Simulation summary

HSE06 on r2SCAN+rVV10 geometries predicts that polar orthorhombic (Pca21) HfO2 with Nd on 6.25% of the cation sites and compensating vacancies on 1.56% of the O sites ((001) film, 0% biaxial strain, Hf30Nd2O63 SQS cell, homogeneous polarization switching via the tetragonal phase) (remark: not checked against measurements; the tetragonal structure is distorted) has an energy barrier for polarization reversal of 60.6 meV per formula unit.
PBEsol gives polar orthorhombic ZrO2 (space group Pca2_1) with 3.12% of the cations replaced by Al and 1.56% of the anions replaced by H (stress-free, one Zr31AlO63H SQS, most favourable unconstrained ferroelectric reversal path identified in a cell of 32 f.u.) (remark: not checked against measurements) an energy barrier for polarization reversal of 33.4 meV per formula unit.